First-principles data

Task: estimate the transition-state theory on rev-vdW-DF2//r2SCAN+rVV10 result for the reaction SiH3CH3(g) → SiH2CH3* + H* (dissociative adsorption) at facing atoms of two dimer rows (bare Si and bare Si) on clean (001) surface of silicon with 2×1 periodicity (2.36 nm² supercell) (remark: r2SCAN+rVV10 missed its lab check on barriers; a lower path may exist; a state with two lone dangling bonds may have a lower, spin-polarized form).
Answer: lg(k/s⁻¹), adsorbed state → TS, at 800 °C 11.8 and lg(k/s⁻¹), adsorbed state → TS, at 1000 °C 11.9

Task: estimate the transition-state theory on r2SCAN+rVV10 result for the reaction O-Hf(NEt2)3* + H2O + H2O → O-Hf(NEt2)2(OH)* + HNEt2 + H2O (co-reactant's ligand exchange; following O-H* + Hf(NEt2)4 → O-Hf(NEt2)3* + HNEt2; the grafted Hf is bonded to one O and one OH of the surface) on α-cristobalite SiO2(101) with single silanols (one OH per surface Si) at 4.9 per nm² (1.63 nm² supercell) (remark: this method missed its lab check on barriers; a barrierless path may exist; a higher saddle may lie on the way; a lower path may exist).
Answer: lg(k/s⁻¹), adsorbed state → TS, at 100 °C 7.2, lg(k/s⁻¹), adsorbed state → TS, at 200 °C 8.1, lg(k/s⁻¹), adsorbed state → TS, at 300 °C 8.7 and lg(k/s⁻¹), adsorbed state → TS, at 400 °C 9.1